First-principles data

cubic scandium gold germanide ScAuGe (F-43m), uniaxial ε_[111] = +1.6%, ε_⊥ = 0; GLLB-SC; calculated direct gap E_g,dir: 0.415 eV
KRbMg3GeP4 (P2); EV93; average ε_∞: 5.793; directionally averaged long-wavelength refractive index: 2.407
LaAu3Ge (Cm); PET-OMat-S (machine-learned potential) (remark: without LO-TO splitting); highest phonon wavenumber at q = 0 (without LO–TO splitting): 204 cm^-1
monoclinic Li2CdSnS3Se (Cm); r2SCAN; mean atomic volume: 23.5 Å^3/atom
cubic radium zirconium tin oxide Ra2ZrSnO6 (Fm-3m), ε_biax = +2% in the (001) plane; HSE06; calculated electronic band gap: 5.13 eV
chalcopyrite AgAlS2, +2.4% equibiaxial strain in (110), other strain components zero; PBEsol; strain energy per atom: 11.62 meV atom⁻¹; mean in-plane normal stress in the tension-positive convention: 3.600 GPa
monoclinic Mg3PCl3 (Pm); HSE06; calculated electronic band gap: 2.85 eV
rhombohedral SbP3 (R3); r2SCAN+D4; mean atomic volume: 22.6 Å^3/atom